Computed values

crystal & system & theory & remark & ionization energy from the bulk VBM at the surface with the higher vacuum level [eV] & depth of the bulk valence band maximum below the lower of the two surface vacuum levels [eV] \\
\hline
free-standing (211) slab of antipolar orthorhombic (Pbca) Hf0.5Zr0.5O2 with 5 cation layers & indexed on a 10.0 × 5.2 × 5.1 Å cell, Hf and Zr in alternate planes, with 4 × (O replaced by 2 F) on each face per 90 Å² cell & one-shot HSE06 on r2SCAN+rVV10 orbitals and geometries & this method missed its lab check; the k-mesh can miss a band edge & 9.10 & 9.03 \\